At the HSE level, (Ge2O)≡Al in place of (Ge2O)≡Ge• near the GeO2/Ge(001) interface (0.8 Å deep in Ge, measured from interface 1) (remark: one site in one model; shallow levels aren't counted; the defect moves or rebonds away from this site) shows a stable charge with the Fermi level at the VBM of Ge of -1 e and a stable charge with the Fermi level at the CBM of Ge of -2 e.